First-principles data

ordered In0.5Ga0.5Cl2 in Pnna
functional: r²SCAN+rVV10
formation enthalpy: -1.31 eV per atom

1T-HfS2
functional: r²SCAN+D4
formation enthalpy: -1.81 eV per atom

D88 Ti5Si3
functional: r2SCAN
formation enthalpy: -0.80 eV per atom
measured: formation enthalpy = -579.9 kJ/mol, or -0.7513 eV/atom (hexagonal)

Zr2Ge in I4/mcm
functional: r2SCAN
formation enthalpy: -0.81 eV per atom